First-principles data

* Bi2SeS2 (C2/m), (401) surface: r2SCAN+D4 surface energy 0.3 J/m²
* Y2O2(O2) (C2/m): r2SCAN density 5.19 g/cm³, energy above competing phases 3 meV/atom, cohesive energy 6.48 eV/atom
* RhScTe (P6_3mc): r2SCAN shear modulus 48 GPa, Young's modulus 127 GPa
* ordered CaSe0.5S0.5 (P6_3/mmc): r2SCAN formation energy -2.4 eV per atom
* Pt2Br3F5 (P2/c): rev-vdW-DF2 formation energy -1.0 eV per atom
* AlZn2CuSe4 (I-42m), neutral vacancy on the zinc sublattice (V_Zn): r2SCAN change of the net moment by a vacancy 1.45 μB
* In15CdO24 (P2/c): r2SCAN shear modulus 61 GPa, Young's modulus 163 GPa
* Nd3Pt2 (R-3): r2SCAN bulk modulus 72 GPa
* TaScC2 (Fd-3m), (100) surface: r2SCAN adsorption energy of H by r2SCAN -0.75 eV, adsorption energy of Cl by r2SCAN -0.88 eV, adsorption energy of H less that of Cl by r2SCAN 0.14 eV
* ZnHfZrN3 (Cm): r2SCAN net magnetic moment 0.0 μB per atom
* alpha-Ga2O3 (R-3c), gap: G0W0: G0W0 from r2SCAN computed least direct gap by G0W0, before the exciton 5.49 eV
* Ba4CaLaFe6O16 (P1): r2SCAN+U (remark: the magnetic order is undecided) net magnetic moment 0.0 μB per atom
* Nb3VO22S4 (P1): r2SCAN+rVV10 volume 13 Å³ per atom
* LaPt2Si (I41/amd), (101) surface: r2SCAN surface energy 1.2 J/m²
* Th3Pt3Sb4 (I-43d), (310) surface: r2SCAN (remark: may be polar) surface energy 1.3 J/m²
* RhRuAs2 (Pmc2_1): HSE06 density 9.74 g/cm³, energy above competing phases -14 meV/atom